DFT-r2SCAN gives NaMo6Te8 (R-3) a magnetic moment per atom of 0.00 μ_B/atom.
DFT-HSE06 gives CuBe₂BS₄ (I4̄2m, no. 121) a magnetic moment per atom of 0.00 μ_B/atom.